Calculated properties

Task: estimate the ωB97M-V//ωB97X-D3(BJ) result for gaseous Zr(NHtBu)(OMe)3 (name: (tert-butylamido)trimethoxozirconium) (remark: not checked against measurements; the ion is at best metastable).
Answer: adiabatic electron affinity -0.50 eV and vertical detachment energy of the anion 0.50 eV

Q: What does BEEF-vdW on rev-vdW-DF2 geometries give for an ordered monolayer of the carboxylic acid C12H22O2 (R-COOH → RCOO* + ½ H2, R = undec-10-enyl) on bare Mo(110) surface (areal density 3.58 nm⁻², 1-molecule supercell) (remark: not checked against measurements)?
A: The substrate work function before coating is 4.79 eV.

Q: What does PBEsol on r2SCAN geometries give for gallium impurity atoms dissolved in tantalum(IV) carbide (TaC) [Fm-3m] (chemical potentials bounded by the elemental phases or spontaneous vacancy formation, competing compounds not considered) (remark: the same calculation in r2SCAN missed its lab check)?
A: The equilibrium activation energy Q for diffusion via C vacancies in the Ta-rich limit, measured from its lowest-energy site is 4.29 eV and the C-rich equilibrium activation enthalpy of diffusion via V_C, with its most stable site as the zero of energy is 5.57 eV.

Task: estimate the HSE06 on r2SCAN geometries result for an In atom (neighbours O at 2.06, 2.10, 2.18 and 2.29 Å; H at 1.74 Å; nearest metal In at 3.20 Å; 1.74 Å from the defect) at an O vacancy holding one H (charge -1; as H on metal; the missing O was bonded to 4 In; nearest metals In at 1.7 Å, In at 2.3 Å, In at 2.4 Å, In at 2.7 Å and In at 3.2 Å) in amorphous In-Ga-O with In:Ga = 3:1 (remark: such values missed their lab check, which had only other elements; a learned potential made the glass; it may ionize in a larger cell; metals trap two of the electrons, and in HSE06 such forms are almost never as stable as charge +1; the sign means little, as η is near 1).
Answer: ¹¹⁵In NQCC (C_Q) -438 MHz and quadrupole asymmetry parameter η 0.88

Task: estimate the PBEsol on r2SCAN geometries result for a Rh interstitial defect in columbium carbide (NbC) [Fm-3m] (remark: not checked against measurements; the ideal crystal is unstable in this method).
Answer: E_sol(Rh) vs. bulk Rh 6.88 eV

Q: What does RPBE on r2SCAN geometries give for Ca diffusion by exchange with a vacancy in hafnium(III) nitride (HfN) [Fm-3m] (Hf-site substitutional–vacancy pair, vacancy also on the Hf site) (remark: the same calculation in r2SCAN missed its lab check)?
A: The activation energy for diffusion with a frozen-in vacancy concentration is 4.38 eV.

Task: estimate the PBEsol ΔSCF on r2SCAN+rVV10 geometries result for a C atom (in a molecule with no bond to the surface; bonded to 3 H and O; one of 3 alike) of intact adsorbed SiPh(OMe)3 on α-cristobalite SiO2(101) with 2.4 OSiMe3 and 2.4 OH per nm² (coverage 0.61 per nm²) (remark: not checked against measurements; one of several forms of this termination).
Answer: C 1s CLS relative to the C bound to 3 H and O in gas-phase phenyltrimethoxysilane -0.81 eV

Q: What does r2SCAN on r2SCAN+rVV10 geometries give for a free-standing (001) film of 6 cation layers cut from polar orthorhombic (Pca21) Hf0.5Zr0.5O2 (polar axis c, Hf and Zr in alternate planes, 1×2 cell, with 2 × (OH⁻ added on the positive face and H⁺ added on the negative face), doped with 2 Lu for Hf and 1 O vacancy per 53 Å² cell, dopants in the outermost cation layer at the polarization's positive face) (remark: not checked against measurements; includes a lasting rearrangement of the host)?
A: The lutetium dissolution energy (bixbyite Lu2O3 in, monoclinic HfO2 out) is -0.082 eV per Lu.